Computed values

Within PBEsol, a (110)-oriented film of Cu2 Hf3 Rh1 (≈9-Å-thick layer, film plane {110} in the underlying cubic frame, outermost Cu exchanged for Ni) is found to have an electronic density of states near the Fermi level (within about 0.2 eV) of 0.860 states/eV per atom.
Within r2SCAN+rVV10, a neutral F vacancy (site 3 of 3) in W2OF8 (C2/m) (33-atom cell) is found to have an average outward relaxation of the first-neighbor shell around the defect of 0.148 angstrom and a maximum displacement of a host atom from its unrelaxed position of 1.953 angstrom.
A (010) slab of K1 O1 Tl1 (C2/m) (t_film = 3.6 Å) was studied in PBEsol+D3(BJ), where its electron affinity equals 2.04 eV.
Within HSE06, Si substituting for C in V4AlC2P (P-6m2) (1 in 8) is found to have an electronic density of states near the Fermi level (within about 0.4 eV) of 0.316 states/eV per atom.
A (010) slab of N6 Ta1 Ti5 (C2/m) (t_film = 9.0 Å) was studied in PBEsol, where its calculated band-gap energy equals 0.00 eV.
Within LDA (VWN), Cl1 Sb1 Se1 (P63mc) is found to have a calculated direct band gap of 0.948 eV.
Within PBEsol, a (11-20) slab of hexagonal HfB2 (t_film = 7.8 Å) is found to have a vacuum work function of 4.33 eV. Measurements on HfB2 (P6/mmm) find a work function of 3.83 eV.
Within PBEsol, a (111) slab of Al2 C1 Ti6 (Fm-3m) (t_film = 18.9 Å) is found to have a mean NN distance of 2.250 angstrom, a z_max − z_min of the slab's atomic positions of 16.64 angstrom and a shortest nearest-neighbor distance of 2.039 angstrom.
A (001)-oriented film of Rb1 Se2 Ti1 (film thickness ~8 Å, plane indexed on the ordered lattice, Te replacing the outermost Se atoms) was studied in HSE06, where its net magnetic moment μ equals 0.25 μ_B/atom.
A (11-20) slab of Cu1 Ge1 P1 Se1 (R3m) (t_film = 9.6 Å) was studied in r2SCAN, where its electron affinity equals 4.81 eV.
A (110) slab of P1 Pt1 Ru1 (F-43m) (t_film = 3.9 Å) was studied in HSE06 (remark: doubtful: it includes the strain energy of another functional's geometry), where its surface energy equals 1.98 J m-2.
La on the Sc site in Ni1 Ru1 Sc1 Zn1 (F-43m) (1 out of 8) was studied in HSE12s, where its electronic density of states near the Fermi level (within about 0.4 eV) equals 0.395 states/eV per atom.